Calculated properties

Formula & System & Method & Remark & Result \\
\hline
diffusion of the pair of substitutional Cu and a vacancy on Ni sites along the Σ9 (221)[1-10] symmetric tilt grain boundary in CsCl-type NiAl & - & RPBE & not checked against measurements & defect segregation energy with respect to bulk NiAl (negative = bound) -0.53 eV \\
4H-SiC (P63mc) doped with sulfur to 3.0×10²¹ cm⁻³ (6.25% of the carbon sites) & periodic array of neutral dopants, site beside 4 Si (hexagonal), at the undoped r2SCAN lattice, site symmetry 3m, no spin-orbit coupling & r2SCAN meta-GGA & not checked against measurements; the structure may be peculiar to so small a cell; another form is close in energy, and other methods may prefer it & computed center of gravity of the in-gap impurity band relative to the valence-band maximum 1.33 eV; computed energy of the in-gap impurity band bottom with respect to the valence band edge 0.22 eV; computed E$_{max}$(in-gap impurity band) − E$_v$ 1.89 eV; fractional occupation of the impurity band in the band gap 100 %; projection of the in-gap impurity band onto the S atom 8 %; total projected weight of the in-gap impurity states on S's neighbors 38 % \\